Computed values

According to PBEsol (partly with r2SCAN force constants) + T-matrix, Cu on C's site in 4H-SiC (P63mc) (4H polytype, quasi-cubic (k) C site, neutral, 3 unpaired electrons) (remark: not checked against measurements; leaves out scattering by the defect's spin or reorientation; from a small supercell, whose images affect the defect strongly) has a f_res,min from the phonon scattering phase shifts, sharp or broad resonance of 3.8 THz. According to PBEsol (partly with r2SCAN force constants) + T-matrix, B substituting for Be (BBe) in wurtzite BeO (charge +1) (remark: not checked against measurements; the defect's scattering is probably a little low; a charged defect's resonance can depend on the cell's size) has a f_res,min from the phonon scattering phase shifts, sharp or broad resonance of 17 THz. At the HSE06 (partly with r2SCAN force constants) + T-matrix level, As in an interstitial position (As_{i}) in wurtzite AlN (P63mc) (neutral, 1 unpaired electron) (remark: not checked against measurements; leaves out scattering by the defect's spin or reorientation) shows a f_res,min from the phonon scattering phase shifts, sharp or broad resonance of 3.4 THz. According to r2SCAN + T-matrix, a Ta substitutional (TaGe) in diamond-cubic Ge (Fd-3m) (charge -1, 2 unpaired electrons) (remark: not checked against measurements; leaves out scattering by the defect's spin or reorientation) has a f_res,min from the phonon scattering phase shifts, sharp or broad resonance of 1.9 THz. At the HSE06 (partly with r2SCAN force constants) + T-matrix level, Ru substituting for Ga (RuGa) in hexagonal GaN (charge +1) (remark: not checked against measurements; the defect's scattering is probably a little low; a charged defect's resonance can depend on the cell's size; from a small supercell, whose images affect the defect strongly) shows a f_res,min from the phonon scattering phase shifts, sharp or broad resonance of 3.5 THz. According to PBEsol (partly with r2SCAN force constants) + T-matrix, Er substituting for Si (ErSi) in β-Si3N4 (charge -1) (remark: not checked against measurements; the defect's scattering is probably a little low; a charged defect's resonance can depend on the cell's size; this method makes the pure crystal's conductivity far too high) has a f_res,min from the phonon scattering phase shifts, sharp or broad resonance of 2.2 THz. According to r2SCAN + T-matrix, Cu substituting for Ge (CuGe) in zinc-blende GeSi (ordered model, charge -1) (remark: not checked against measurements; rough, as its electronic state depends on the k-points; the real, disordered material conducts heat much less well; sensitive to a small gap between the defect's levels) has a f_res,min from the phonon scattering phase shifts, sharp or broad resonance of 1.8 THz. At the r2SCAN + T-matrix level, an I substitutional (IC) in diamond (C) (charge +1) (remark: not checked against measurements) shows a f_res,min from the phonon scattering phase shifts, sharp or broad resonance of 5.9 THz. According to r2SCAN + T-matrix, As substituting for B (AsB) in c-BP (charge +2) (remark: not checked against measurements) has a f_res,min from the phonon scattering phase shifts, sharp or broad resonance of 5.2 THz. At the r2SCAN + T-matrix level, Zn substituting for Al (ZnAl) in alpha-Al2O3 (charge -1) (remark: not checked against measurements; the defect's scattering is probably a little low; a charged defect's resonance can depend on the cell's size) shows a f_res,min from the phonon scattering phase shifts, sharp or broad resonance of 4.6 THz. At the PBEsol (partly with r2SCAN force constants) + T-matrix level, As substituting for B (AsB) in BN (F-43m) (charge +1, 1 unpaired electron) (remark: not checked against measurements; the defect's scattering is probably a little low; a charged defect's resonance can depend on the cell's size; leaves out scattering by the defect's spin or reorientation; from a small supercell, whose images affect the defect strongly) shows a f_res,min from the phonon scattering phase shifts, sharp or broad resonance of 7.5 THz. According to PBEsol (partly with r2SCAN force constants) + T-matrix, Ga substituting for In (GaIn) in cubic In2O3 (S6-symmetric In site, neutral) (remark: not checked against measurements) has a f_res,min from the phonon scattering phase shifts, sharp or broad resonance of 3.7 THz. According to HSE06 (partly with r2SCAN force constants) + T-matrix, a vacancy on Mg's site in MgO (Fm-3m) (charge -2) (remark: not checked against measurements; the defect's scattering is probably a little low; a charged defect's resonance can depend on the cell's size; the change in the bonds probably reaches beyond the atoms calculated; a lower structure may have been missed; this charge state may not be the stable one) has a f_res,min from the phonon scattering phase shifts, sharp or broad resonance of 7.5 THz. According to HSE06 (partly with r2SCAN force constants) + T-matrix, As substituting for Zn (AsZn) in B4 ZnO (charge +3) (remark: not checked against measurements; the defect's scattering is probably a little low; a charged defect's resonance can depend on the cell's size) has a f_res,min from the phonon scattering phase shifts, sharp or broad resonance of 2.2 THz. According to PBEsol (partly with r2SCAN force constants) + T-matrix, Cu substituting for Hf (CuHf) in monoclinic HfO2 (charge -2, 1 unpaired electron, Cu relaxed off the site) (remark: not checked against measurements; the defect's scattering is probably a little low; a charged defect's resonance can depend on the cell's size; leaves out scattering by the defect's spin or reorientation; the host's anharmonic force constants fit less well than usual) has a f_res,min from the phonon scattering phase shifts, sharp or broad resonance of 3.0 THz.